Relaxed structures from a DFT study of C2H5 adsorbed on Ru(0001) precovered with 2.9 tmm per nm²

They can include metastable forms and reference structures, such as a clean host or a free molecule. Learned potentials proposed many of the starting structures, and made any amorphous part.

A slab (C14H23Ru64), relaxed in rev-vdW-DF2 with the first 32 atoms held:
101
Lattice="10.8425 0 0 -5.4212 9.3898 0 0 0 22.5" pbc="T T F"
Ru 0 1.565 6
Ru 2.711 1.565 6
Ru 5.421 1.565 6
Ru 8.132 1.565 6
Ru -1.355 3.912 6
Ru 1.355 3.912 6
Ru 4.066 3.912 6
Ru 6.777 3.912 6
Ru -2.711 6.26 6
Ru 0 6.26 6
Ru 2.711 6.26 6
Ru 5.421 6.26 6
Ru -4.066 8.607 6
Ru -1.355 8.607 6
Ru 1.355 8.607 6
Ru 4.066 8.607 6
Ru 1.355 0.783 8.138
Ru 4.066 0.783 8.138
Ru 6.777 0.783 8.138
Ru 9.487 0.783 8.138
Ru 0 3.13 8.138
Ru 2.711 3.13 8.138
Ru 5.421 3.13 8.138
Ru 8.132 3.13 8.138
Ru -1.355 5.477 8.138
Ru 1.355 5.477 8.138
Ru 4.066 5.477 8.138
Ru 6.777 5.477 8.138
Ru -2.711 7.825 8.138
Ru 0 7.825 8.138
Ru 2.711 7.825 8.138
Ru 5.421 7.825 8.138
Ru -1.349 3.907 10.244
Ru 5.414 6.264 10.243
Ru 4.071 8.594 10.25
Ru 0.011 1.576 10.27
Ru 2.728 1.561 10.267
Ru 5.427 1.559 10.258
Ru 8.131 1.563 10.277
Ru 1.347 3.913 10.272
Ru 4.081 3.918 10.282
Ru 6.775 3.902 10.257
Ru -2.699 6.269 10.263
Ru 0 6.262 10.253
Ru 2.719 6.26 10.259
Ru -4.049 8.609 10.292
Ru -1.349 8.606 10.262
Ru 1.355 8.601 10.289
Ru 1.365 0.821 12.322
Ru 9.465 0.779 12.295
Ru 8.157 3.121 12.292
Ru 2.72 3.166 12.297
Ru -1.366 5.396 12.339
Ru 1.354 5.465 12.297
Ru 6.764 5.483 12.278
Ru 5.423 7.896 12.341
Ru 4.073 0.792 12.371
Ru 6.792 0.786 12.369
Ru 0.039 3.07 12.367
Ru 5.451 3.147 12.363
Ru 4.116 5.495 12.363
Ru -2.715 7.781 12.362
Ru -0.009 7.751 12.369
Ru 2.696 7.792 12.369
H 1.216 1.27 14.315
C 0.718 2.298 14.286
C 5.14 8.405 14.42
C 4.241 1.001 14.51
C 6.751 0.959 14.52
C 5.517 1.698 14.497
C 5.546 3.127 14.524
C -1.651 5.115 14.483
C 4.646 5.889 14.453
C -1.513 6.546 14.474
C -0.174 7.116 14.452
C 4.243 7.277 14.451
C -2.699 7.375 14.487
C 2.831 7.531 14.504
H 2.557 3.506 14.556
H 4.62 9.358 14.632
H 5.693 5.691 14.715
H 0.564 6.347 14.712
H -0.226 2.112 14.831
H -2.634 4.729 14.782
H -3.579 6.828 14.838
H 7.617 1.508 14.914
H 3.419 1.59 14.922
H 4.654 3.581 14.948
H 6.474 3.568 14.904
H -0.824 4.538 14.899
H 2.268 6.667 14.862
H 1.223 9.358 14.947
H 4.288 0.014 14.964
H 3.962 5.253 15.027
H -4.756 8.341 14.955
H -2.615 8.351 14.973
H 2.576 8.449 15.027
C 1.616 3.239 15.09
H -0.022 8.008 15.07
H 1.114 4.199 15.286
H 1.918 2.811 16.065

A slab (C14H23Ru64), relaxed in rev-vdW-DF2 with the first 32 atoms held:
101
Lattice="10.8425 0 0 -5.4212 9.3898 0 0 0 22.5" pbc="T T F"
Ru 0 1.565 6
Ru 2.711 1.565 6
Ru 5.421 1.565 6
Ru 8.132 1.565 6
Ru -1.355 3.912 6
Ru 1.355 3.912 6
Ru 4.066 3.912 6
Ru 6.777 3.912 6
Ru -2.711 6.26 6
Ru 0 6.26 6
Ru 2.711 6.26 6
Ru 5.421 6.26 6
Ru -4.066 8.607 6
Ru -1.355 8.607 6
Ru 1.355 8.607 6
Ru 4.066 8.607 6
Ru 1.355 0.783 8.138
Ru 4.066 0.783 8.138
Ru 6.777 0.783 8.138
Ru 9.487 0.783 8.138
Ru 0 3.13 8.138
Ru 2.711 3.13 8.138
Ru 5.421 3.13 8.138
Ru 8.132 3.13 8.138
Ru -1.355 5.477 8.138
Ru 1.355 5.477 8.138
Ru 4.066 5.477 8.138
Ru 6.777 5.477 8.138
Ru -2.711 7.825 8.138
Ru 0 7.825 8.138
Ru 2.711 7.825 8.138
Ru 5.421 7.825 8.138
Ru 0.009 1.559 10.261
Ru 2.709 1.574 10.266
Ru 5.441 1.565 10.263
Ru 8.126 1.571 10.258
Ru -1.362 3.902 10.278
Ru 1.361 3.901 10.278
Ru 4.072 3.911 10.258
Ru 6.785 3.899 10.263
Ru -2.695 6.263 10.268
Ru 0.004 6.266 10.274
Ru 2.718 6.258 10.251
Ru 5.416 6.269 10.258
Ru -4.063 8.608 10.256
Ru -1.354 8.592 10.268
Ru 1.357 8.604 10.257
Ru 4.07 8.597 10.254
Ru 4.071 0.781 12.287
Ru 9.487 0.802 12.29
Ru 0.001 3.104 12.309
Ru 5.41 3.076 12.349
Ru -1.332 5.438 12.337
Ru 1.353 5.468 12.298
Ru 4.119 5.486 12.347
Ru 6.768 5.485 12.278
Ru 2.684 7.771 12.346
Ru 1.411 0.792 12.355
Ru 6.848 0.798 12.361
Ru 2.692 3.181 12.367
Ru 8.178 3.196 12.386
Ru -2.745 7.775 12.356
Ru -0.029 7.869 12.356
Ru 5.388 7.88 12.355
C -2.067 4.138 14.267
H -1.64 5.212 14.254
C 1.762 0.59 14.485
C 7.247 0.584 14.483
C 5.026 2.844 14.47
C 2.621 3.627 14.5
C 4.04 3.898 14.469
C 4.508 5.261 14.456
C -3.123 7.512 14.483
C 2.293 7.523 14.456
C -0.056 8.284 14.485
C 5.358 8.315 14.47
C -4.074 8.601 14.473
C 1.346 8.609 14.469
H -0.13 3.152 14.626
H 8.31 0.666 14.747
H 5.568 5.354 14.733
H 1.844 6.557 14.73
H 4.74 9.18 14.748
H 2.802 0.755 14.79
H 4.648 1.859 14.771
H 7.825 4.312 14.805
H 2.005 4.496 14.771
H -3.57 6.546 14.754
H -0.721 9.101 14.79
H 1.063 1.268 14.988
H 6.643 1.302 15.035
H 2.316 2.735 15.042
H 5.966 3.101 14.972
H 3.875 5.96 15
H -0.3 7.333 14.972
H 5.08 7.409 15.005
H -2.199 7.69 15.029
H 3.216 7.723 14.996
C -1.098 3.341 15.141
H 9.33 2.36 15.415
H -0.846 3.878 16.075

A slab (C14H23Ru64), relaxed in rev-vdW-DF2 with the first 32 atoms held:
101
Lattice="10.8425 0 0 -5.4212 9.3898 0 0 0 22.5" pbc="T T F"
Ru 0 1.565 6
Ru 2.711 1.565 6
Ru 5.421 1.565 6
Ru 8.132 1.565 6
Ru -1.355 3.912 6
Ru 1.355 3.912 6
Ru 4.066 3.912 6
Ru 6.777 3.912 6
Ru -2.711 6.26 6
Ru 0 6.26 6
Ru 2.711 6.26 6
Ru 5.421 6.26 6
Ru -4.066 8.607 6
Ru -1.355 8.607 6
Ru 1.355 8.607 6
Ru 4.066 8.607 6
Ru 1.355 0.783 8.138
Ru 4.066 0.783 8.138
Ru 6.777 0.783 8.138
Ru 9.487 0.783 8.138
Ru 0 3.13 8.138
Ru 2.711 3.13 8.138
Ru 5.421 3.13 8.138
Ru 8.132 3.13 8.138
Ru -1.355 5.477 8.138
Ru 1.355 5.477 8.138
Ru 4.066 5.477 8.138
Ru 6.777 5.477 8.138
Ru -2.711 7.825 8.138
Ru 0 7.825 8.138
Ru 2.711 7.825 8.138
Ru 5.421 7.825 8.138
Ru 8.136 1.573 10.249
Ru 0.017 1.571 10.264
Ru 2.719 1.565 10.259
Ru 5.411 1.57 10.281
Ru -1.35 3.894 10.269
Ru 1.364 3.903 10.267
Ru 4.069 3.908 10.268
Ru 6.784 3.899 10.252
Ru -2.707 6.267 10.253
Ru 0.014 6.262 10.274
Ru 2.707 6.256 10.256
Ru 5.425 6.266 10.261
Ru -4.054 8.617 10.275
Ru -1.358 8.617 10.261
Ru 1.371 8.591 10.269
Ru 4.065 8.596 10.27
Ru 6.773 0.795 12.282
Ru 9.476 0.771 12.3
Ru 8.134 3.19 12.345
Ru -1.347 5.456 12.278
Ru 1.372 5.5 12.303
Ru 4.059 5.534 12.311
Ru 6.711 5.503 12.324
Ru 5.427 7.826 12.304
Ru 1.353 0.784 12.373
Ru 4.108 0.756 12.382
Ru 2.722 3.148 12.367
Ru 5.427 3.119 12.365
Ru -0.012 3.157 12.353
Ru -2.693 7.799 12.357
Ru 0.03 7.776 12.359
Ru 2.765 7.898 12.38
H 9.144 0.67 14.209
C 3.063 9.113 14.196
C 7.997 3.977 14.394
C 6.577 4.291 14.419
C 5.998 5.614 14.384
H 7.514 0.156 14.527
C 4.541 0.287 14.47
C 1.19 1.031 14.514
C 1.222 2.481 14.491
C 0 3.22 14.512
C 2.484 3.18 14.506
C 5.69 3.159 14.5
C 0.112 7.386 14.515
C -2.37 7.632 14.487
C -1.049 8.23 14.483
H 4.91 5.607 14.592
H -2.157 4.792 14.657
H 5.552 0.572 14.778
H -0.058 6.346 14.818
H 0.259 0.61 14.907
H 6.189 2.26 14.87
H -0.848 2.67 14.917
H 0.074 4.244 14.896
H 2.438 4.209 14.889
H 6.498 6.434 14.899
H -2.358 6.602 14.851
H 1.021 7.81 14.942
H 2.06 0.582 14.989
H 3.288 2.6 14.95
H 8.231 3.077 14.976
H 4.759 3.368 15.022
H -3.158 8.21 14.975
H 3.807 0.848 15.057
H 4.678 7.967 15.119
C 3.633 8.245 15.33
H 3.07 7.307 15.446
H 3.612 8.776 16.299

A slab (C14H23Ru64), relaxed in rev-vdW-DF2 with the first 32 atoms held:
101
Lattice="10.8425 0 0 -5.4212 9.3898 0 0 0 22.5" pbc="T T F"
Ru 0 1.565 6
Ru 2.711 1.565 6
Ru 5.421 1.565 6
Ru 8.132 1.565 6
Ru -1.355 3.912 6
Ru 1.355 3.912 6
Ru 4.066 3.912 6
Ru 6.777 3.912 6
Ru -2.711 6.26 6
Ru 0 6.26 6
Ru 2.711 6.26 6
Ru 5.421 6.26 6
Ru -4.066 8.607 6
Ru -1.355 8.607 6
Ru 1.355 8.607 6
Ru 4.066 8.607 6
Ru 1.355 0.783 8.138
Ru 4.066 0.783 8.138
Ru 6.777 0.783 8.138
Ru 9.487 0.783 8.138
Ru 0 3.13 8.138
Ru 2.711 3.13 8.138
Ru 5.421 3.13 8.138
Ru 8.132 3.13 8.138
Ru -1.355 5.477 8.138
Ru 1.355 5.477 8.138
Ru 4.066 5.477 8.138
Ru 6.777 5.477 8.138
Ru -2.711 7.825 8.138
Ru 0 7.825 8.138
Ru 2.711 7.825 8.138
Ru 5.421 7.825 8.138
Ru -1.36 8.593 10.248
Ru 0.012 1.563 10.271
Ru 2.701 1.563 10.253
Ru 5.432 1.566 10.264
Ru 8.15 1.563 10.262
Ru -1.341 3.905 10.266
Ru 1.354 3.907 10.27
Ru 4.067 3.909 10.265
Ru 6.782 3.903 10.281
Ru -2.706 6.271 10.251
Ru 0.021 6.254 10.273
Ru 2.714 6.255 10.254
Ru 5.42 6.257 10.267
Ru -4.051 8.613 10.262
Ru 1.372 8.602 10.263
Ru 4.07 8.615 10.272
Ru 4.123 0.714 12.322
Ru 6.787 0.778 12.292
Ru 2.777 3.11 12.335
Ru 5.395 3.139 12.325
Ru -1.35 5.5 12.306
Ru 6.785 5.489 12.298
Ru 0.005 7.816 12.293
Ru 5.438 7.846 12.299
Ru 1.423 0.755 12.385
Ru 9.504 0.784 12.374
Ru 8.099 3.124 12.352
Ru 0.01 3.151 12.38
Ru 1.383 5.464 12.372
Ru 4.098 5.509 12.356
Ru -2.73 7.744 12.376
Ru 2.708 7.841 12.36
H 7.177 5.614 14.114
C -2.81 6.412 14.098
H -1.868 5.75 14.181
C 3.741 2.639 14.254
C 4.662 0.327 14.437
C 3.519 1.194 14.398
H 4.812 2.921 14.448
C 2.128 0.729 14.467
C 9.433 1.019 14.52
C 9.33 2.454 14.499
C 8.008 3.037 14.51
C -0.338 3.287 14.513
C 1.606 5.508 14.532
C 4.146 5.779 14.499
C 2.797 6.317 14.501
C 2.664 7.747 14.514
H 5.615 0.775 14.749
H -0.526 4.313 14.836
H 4.899 6.521 14.801
H -0.885 8.683 14.77
H 8.521 0.569 14.911
H 7.219 2.362 14.866
H 3.116 3.273 14.901
H 1.727 4.502 14.928
H 1.719 8.134 14.918
H 3.543 8.235 14.927
H -3.411 9.124 14.894
H 10.344 0.599 14.96
H 1.471 1.443 14.976
H 0.531 2.86 15.02
H 7.931 4.025 14.966
H 4.301 4.828 15.012
H 0.735 6.023 14.958
C -2.96 6.914 15.548
H -3.934 7.406 15.691
H -2.173 7.628 15.826
H -2.909 6.073 16.262

A slab (C14H23Ru64), relaxed in rev-vdW-DF2 with the first 32 atoms held:
101
Lattice="10.8425 0 0 -5.4212 9.3898 0 0 0 22.5" pbc="T T F"
Ru 0 1.565 6
Ru 2.711 1.565 6
Ru 5.421 1.565 6
Ru 8.132 1.565 6
Ru -1.355 3.912 6
Ru 1.355 3.912 6
Ru 4.066 3.912 6
Ru 6.777 3.912 6
Ru -2.711 6.26 6
Ru 0 6.26 6
Ru 2.711 6.26 6
Ru 5.421 6.26 6
Ru -4.066 8.607 6
Ru -1.355 8.607 6
Ru 1.355 8.607 6
Ru 4.066 8.607 6
Ru 1.355 0.783 8.138
Ru 4.066 0.783 8.138
Ru 6.777 0.783 8.138
Ru 9.487 0.783 8.138
Ru 0 3.13 8.138
Ru 2.711 3.13 8.138
Ru 5.421 3.13 8.138
Ru 8.132 3.13 8.138
Ru -1.355 5.477 8.138
Ru 1.355 5.477 8.138
Ru 4.066 5.477 8.138
Ru 6.777 5.477 8.138
Ru -2.711 7.825 8.138
Ru 0 7.825 8.138
Ru 2.711 7.825 8.138
Ru 5.421 7.825 8.138
Ru 5.431 6.261 10.23
Ru 0.001 1.58 10.25
Ru 2.73 1.555 10.267
Ru 5.433 1.556 10.259
Ru 8.129 1.555 10.277
Ru -1.338 3.907 10.263
Ru 1.349 3.91 10.265
Ru 4.083 3.909 10.253
Ru 6.781 3.92 10.268
Ru -2.703 6.26 10.265
Ru 0.011 6.262 10.27
Ru 2.706 6.262 10.264
Ru -4.05 8.598 10.264
Ru -1.34 8.607 10.293
Ru 1.361 8.602 10.267
Ru 4.059 8.607 10.281
Ru 1.347 0.802 12.303
Ru 9.495 0.798 12.32
Ru 2.707 3.132 12.279
Ru 8.144 3.123 12.288
Ru -1.352 5.44 12.321
Ru 1.382 5.421 12.344
Ru 4.088 5.471 12.275
Ru 5.419 7.796 12.297
Ru 4.066 0.808 12.369
Ru 6.78 0.82 12.376
Ru -0.002 3.054 12.383
Ru 5.397 3.166 12.355
Ru 6.812 5.516 12.424
Ru 0.016 7.791 12.381
Ru 2.742 7.809 12.367
Ru -2.696 7.851 12.364
C -0.033 1.677 14.088
H 9.914 0.935 14.187
H 0.861 0.955 14.208
C 5.838 6.443 14.236
C -2.789 5.224 14.305
C -3.564 6.456 14.423
H 5.416 7.47 14.392
C 4.087 1.076 14.513
C 6.634 1.31 14.492
C 5.289 1.885 14.494
C 5.146 3.311 14.508
H -1.701 5.36 14.498
C 1.602 5.378 14.49
C 1.552 6.821 14.489
C 0.248 7.446 14.505
C 2.764 7.602 14.526
C -2.927 7.752 14.508
H 5.212 5.698 14.732
H 7.406 2.029 14.808
H 4.162 3.675 14.827
H 7.71 4.318 14.812
H 2.543 4.934 14.838
H 3.201 1.616 14.873
H 0.724 4.889 14.92
H -0.508 6.76 14.889
H 3.616 7.047 14.921
H -3.586 8.544 14.882
H 4.175 0.098 14.976
H 5.966 3.86 14.97
H -1.968 7.758 15.015
H 0.207 8.409 15.016
H 2.692 8.599 14.963
H 6.736 0.381 15.055
C -0.068 2.406 15.443
H -0.894 3.132 15.484
H 0.872 2.948 15.612
H -0.201 1.695 16.279
